DFT results

## PtSi(011)/Au2O3(010) interface
r2SCAN+rVV10 results
remark: this method failed a lab check: work of separation
ideal work of separation: 3.43 J/m^2

## BP(110)/MgWO4(010) interface
r2SCAN+rVV10 results
ideal work of separation: 0.313 J/m^2
shortest interatomic distance across the interface: 1.48 Å
interface dipole barrier: 1.31 eV

## TiN(100)/BeO2H2(011) interface
r2SCAN+rVV10 results
remark: this method failed a lab check: work of separation
ideal work of separation: 0.615 J/m^2

## P63/mmc AlTi4N3(0001) on R-3m TlErS2(0001)
r2SCAN+rVV10 results
remark: this method failed a lab check: work of separation
ideal work of separation: 0.909 J/m^2

## Y5Ge3(0001)/hexagonal CdSe(10-10) interface
r2SCAN+rVV10 results
remark: this method failed a lab check: work of separation
ideal work of separation: 1.88 J/m^2

## P63/mmc MoS2(0001) on C2/c Ta2O5(100)
r2SCAN+rVV10 results
ideal work of separation: 0.392 J/m^2
shortest interatomic distance across the interface: 2.98 Å
interface dipole barrier: -0.129 eV

## Zr5Te4(110)/Zr5Si3(10-10) interface
r2SCAN+rVV10 results
ideal work of separation: 2.22 J/m^2
shortest interatomic distance across the interface: 2.84 Å
work function of Zr5Te4 minus that of Zr5Si3: 0.0174 eV

## Li3NbO4(110)/NaErS2(10-14) interface
r2SCAN+rVV10 results
ideal work of separation: 0.780 J/m^2
shortest interatomic distance across the interface: 2.26 Å
interface dipole barrier: -0.833 eV

## Fm-3m Co(110) on P4/mmm MnIr(110)
r2SCAN+rVV10 results
ideal work of separation: 4.11 J/m^2
shortest interatomic distance across the interface: 2.26 Å
work function of Co minus that of MnIr: -0.391 eV

## LaN(100)/MgO(100) interface
r2SCAN+rVV10 results
ideal work of separation: 0.530 J/m^2
shortest interatomic distance across the interface: 2.61 Å
interface dipole barrier: 0.0284 eV

## P-4m2 AlGaAs2(100) [zincblende (110)] on I-42m Cu2CdSnTe4(101)
r2SCAN+rVV10 results
ideal work of separation: 0.789 J/m^2
shortest interatomic distance across the interface: 2.58 Å
interface dipole barrier: -0.131 eV

## monoclinic Al2O3(100)/Bi2TeO6(110) interface
r2SCAN+rVV10 results
ideal work of separation: 1.00 J/m^2
shortest interatomic distance across the interface: 1.87 Å
interface dipole barrier: 0.347 eV

## P-3m1 PtS2(0001) on R3m GeTe(11-20)
r2SCAN+rVV10 results
ideal work of separation: 0.328 J/m^2
shortest interatomic distance across the interface: 3.22 Å
interface dipole barrier: 0.395 eV

## Na(110)/Nb6C5(110) interface, lattice match 4
r2SCAN+rVV10 results
ideal work of separation: 1.46 J/m^2
shortest interatomic distance across the interface: 2.43 Å
work function of Na minus that of Nb6C5: -0.404 eV

## C2/c Pd5B2(201) on R-3m Ba3As2O8(01-12)
r2SCAN+rVV10 results
remark: this method failed a lab check: work of separation
ideal work of separation: 0.925 J/m^2

## LaNbO4(110)/CaMg2As2(10-11) interface
r2SCAN+rVV10 results
ideal work of separation: 0.871 J/m^2
shortest interatomic distance across the interface: 1.94 Å
interface dipole barrier: -0.989 eV

## TiN(100)/Ge2As2Te5(0001) interface
r2SCAN+rVV10 results
remark: this method failed a lab check: work of separation
ideal work of separation: 0.689 J/m^2

## R-3m RbLuS2(0001) on Fd-3m Ge(100), fit 2
r2SCAN+rVV10 results
ideal work of separation: 0.398 J/m^2
shortest interatomic distance across the interface: 3.54 Å
interface dipole barrier: -3.33 eV

## Cu(111)/Ta(110) interface
r2SCAN+rVV10 results
ideal work of separation: 4.13 J/m^2
shortest interatomic distance across the interface: 2.50 Å
work function of Cu minus that of Ta: -0.0640 eV

## Al(110)/AlInAs2(100) [zincblende (110)] interface, lattice match 3
r2SCAN+rVV10 results
remark: this method failed a lab check: work of separation
ideal work of separation: 0.932 J/m^2

## V3Sn(110)/hexagonal CdSe(11-20) interface
r2SCAN+rVV10 results
remark: this method failed a lab check: work of separation
ideal work of separation: 2.62 J/m^2

## Zr(10-11)/RuO2(110) interface
r2SCAN+rVV10 results
ideal work of separation: 6.82 J/m^2
shortest interatomic distance across the interface: 2.01 Å
work function of Zr minus that of RuO2: -1.69 eV

## Al(110)/LaFeO3(100) interface
r2SCAN+rVV10 results
remark: this method failed a lab check: work of separation
ideal work of separation: 1.89 J/m^2

## MoO3(100)/Sc2Si2O7(110) interface
r2SCAN+rVV10 results
ideal work of separation: 0.345 J/m^2
shortest interatomic distance across the interface: 2.33 Å
interface dipole barrier: -0.500 eV

## CaCN2(01-12)/SiSe2(110) interface
r2SCAN+rVV10 results
ideal work of separation: 0.242 J/m^2
shortest interatomic distance across the interface: 3.13 Å
interface dipole barrier: 0.00533 eV

## BaCl2(001)/tetragonal BaTiO3(100) interface
r2SCAN+rVV10 results
ideal work of separation: 0.810 J/m^2
shortest interatomic distance across the interface: 2.44 Å
interface dipole barrier: -0.424 eV

## AlGaAs2(112) [zincblende (110)]/ScPtSb(110) interface
r2SCAN+rVV10 results
ideal work of separation: 1.22 J/m^2
shortest interatomic distance across the interface: 2.50 Å
interface dipole barrier: 0.377 eV

## In(001)/TiSe(10-10) interface, lattice match 2
r2SCAN+rVV10 results
ideal work of separation: 0.951 J/m^2
shortest interatomic distance across the interface: 2.97 Å
work function of In minus that of TiSe: 0.153 eV

## InGaP2(100) [zincblende (110)]/Na2HgO2(001) interface, lattice match 2
r2SCAN+rVV10 results
ideal work of separation: 0.434 J/m^2
shortest interatomic distance across the interface: 2.28 Å
interface dipole barrier: 2.43 eV

## Si(100)/InPO4(011) interface
r2SCAN+rVV10 results
ideal work of separation: 1.98 J/m^2
shortest interatomic distance across the interface: 1.68 Å
interface dipole barrier: -1.16 eV

## Cmce FeSi2(010) on I4122 CdAs2(100)
r2SCAN+rVV10 results
ideal work of separation: 1.59 J/m^2
shortest interatomic distance across the interface: 2.27 Å
interface dipole barrier: 0.421 eV

## TiAlN2(110) [rock salt (100)]/cubic CdS(110) interface, lattice match 2
r2SCAN+rVV10 results
remark: this method failed a lab check: work of separation
ideal work of separation: 0.764 J/m^2